DFT results

Crystal, Space group, System, Functional, Remark, Result
tetragonal XeBr2, I4/mmm, -, HSE06+D3, without LO-TO splitting, top zone-centre optical mode 321 cm⁻¹
tetragonal TiNbAu, P4/nmm, under 16 GPa pressure, HSE06 hybrid DFT, without LO-TO splitting, top zone-centre optical mode 299 cm⁻¹
monoclinic RhBr3, C2/m, -, PET-MAD-S 1.6+D3(BJ) (machine-learned potential), -, mean atomic volume 26.0 Å^3/atom
cubic TiAl3, -, -, r2SCAN meta-GGA, -, mean atomic volume 15.5 Å^3/atom